Computed values

PBEsol on HSE06 geometries predicts that a nearest-neighbor Sc_{Zr}–V_{O} pair in monoclinic ZrO2 in P2_1/c (charge +2, spin 1/2, on the O site with 3 Zr at a mean 2.09 Å, about C1 symmetry, nucleus: Sc with 6 O at 2.04 to 2.17 Å, part of the defect, 2.17 Å from the atom with the most spin) (remark: not checked against measurements; the sign means little, as η is near 1) has a ⁴⁵Sc quadrupolar coupling constant C_Q of -29.1 MHz. rev-vdW-DF2 gives an ordered monolayer of the amine C18H39N (R-NH2 → RNH2*, R = octadecyl) on pristine ZrN(100) (remark: this kind of calculation missed its lab check) a most favourable monolayer density in terms of energy per molecule (of 3.18, 3.82 and 4.77) of 3.82 molecules/nm². r2SCAN on HSE06 geometries gives a nearest-neighbor S_{C}–Ti_{Si} pair in 4H-SiC (4H polytype, charge +1, spin 1/2, on the quasi-cubic site of C and the quasi-cubic site of Si, about Cs symmetry, nucleus: Si with 4 C at 1.83 to 1.91 Å, 3.23 Å from the atom with the most spin, mean of 2 alike) (remark: not fully relaxed) a Voronoi atomic spin population ρ of 0.007 electrons. HSE06-D3(BJ)//r2SCAN+rVV10 with a ωB97M-V cluster correction predicts that the etch step (*Ge)3GeI + I2(g) → (*Ge)2GeI2 + *GeI (I2 breaking the Ge-Ge back bond) on Ge(111) with every top Ge atom bearing a single H (in-plane supercell area: 1.25 nm2) (remark: r2SCAN+rVV10 missed its lab check on barriers; a ligand bridges two atoms, which the equation doesn't show; a lower path may exist; other bonds change too) has an activation barrier in the reverse direction of 0.32 eV. r2SCAN on r2SCAN+rVV10 geometries predicts that intact adsorbed OH on amorphous SiO2 with 4.1 OH groups/nm² (adsorption density 0.69 nm⁻²) (remark: one small patch, and a learned potential made the glass; the surface is metastable, as it has a lower form; a bond of the surface opens) has a vacuum-level shift upon adsorption (vs. the adsorbate-free surface) of -0.08 eV. LAK on r2SCAN geometries gives a Zn atom (bonded to 4 O; 3.83 Å from the defect) at an O vacancy holding one H (charge -1; as H on metal; the missing O was bonded to 4 Zn; nearest metals Zn at 1.9 Å, Zn at 2.0 Å, Zn at 2.1 Å, Zn at 2.2 Å and Zn at 3.4 Å) in amorphous GaZnO_x (Ga/Zn = 1/5) (remark: such values missed their lab check; a learned potential made the glass; it may ionize in a larger cell; metals trap two of the electrons, and in HSE06 such forms are almost never as stable as charge +1) a nuclear quadrupole coupling constant C_Q of ⁶⁷Zn of 11.5 MHz. r2SCAN+rVV10 predicts that Pca2₁ HfO2 with 12.5% Tb on cation sites, compensated by vacancies on 3.12% of O sites (fully relaxed, one Hf28Tb4O62 SQS, uniform switching through the tetragonal P4_2/nmc structure) has a mean distance moved by the anions relative to the cations of 0.409 Å and an average dynamical charge per anion along the switching path of -1.99 e. r2SCAN-D4//ωB97X-D3(BJ) gives the gas-phase protolysis of the aluminum complex Al(N(CH3)2)3 by PH3 to give Al(N(CH3)2)2(PH2) + HN(CH3)2 a 298 K reaction enthalpy of 34.9 kJ/mol. DD-RSH-CAM gives interstitial Cr in HfZrO4 in P21 (an ordered alloy) (remark: a lower state may be missing; this method missed its lab check on levels) a no-phonon line energy for hole trapping by the defect in charge state +2 of 4.51 eV, a Franck–Condon shift for hole capture at charge +2 of 2.37 eV, a mean phonon energy E_ph for capture of a hole by the +2 charge state of 51 meV, a lower bound on the Huang–Rhys factor S for hole capture in charge state +2 of 46.2, a classical activation barrier to radiationless hole capture at a centre of charge +2 of 0.49 eV and a PL peak position for radiative hole capture by the +2 charge state of 2.15 eV. r²SCAN predicts that Be on Al's site next to Sc on Al's site in wurtzite AlN in P63mc (charge 0, C1 symmetry, atom: the defect's Be, with 3 N as neighbours) has an on-site force constant along the stiffest axis (all other atoms fixed) of 15.3 eV/Å², a middle eigenvalue of the on-site force-constant matrix with all other atoms held fixed of 13.2 eV/Å² and a minimum principal value of the onsite force-constant tensor Φ_ii (all other atoms clamped) of 6.95 eV/Å². LAK on r2SCAN geometries gives ZnO (P63mc) with As on 2.78% of the Zn sites (1.2×10²¹ cm⁻³) (periodic array of neutral dopants, at the undoped r2SCAN lattice, site symmetry m, no spin-orbit coupling) (remark: not checked against measurements; another form is close in energy, and other methods may prefer it) a calculated average position of the impurity-derived gap band with respect to the valence band top of 0.38 eV, a calculated offset from the valence band maximum to the bottom of the in-gap dopant band of 0.17 eV, a calculated E_top − E_VBM for the impurity band in the gap of 0.47 eV, a proportion of in-gap impurity band states occupied by electrons of 100 %, a dopant (As) contribution to the in-gap defect band of 12 % and a combined contribution of the sites adjacent to the As dopant to the in-gap defect band of 63 %. r2SCAN+rVV10//rev-vdW-DF2 predicts that the reaction Ni(CH2CHCH2)(Cp)* → Ni(CH2CHCH2)* + (Cp)* on Ni-terminated δ-Ni2Si(100) (axes b < a < c) precovered with 4.8 I per nm² (1.05 nm² cell) (remark: the same calculation in rev-vdW-DF2 missed its lab check on clean surfaces' barriers; the layer rearranges into a higher form than its reference, and a lower one may exist; it binds differently on the clean surface) has a change in apparent activation energy relative to the clean surface, both measured from the gas phase of 3.32 eV.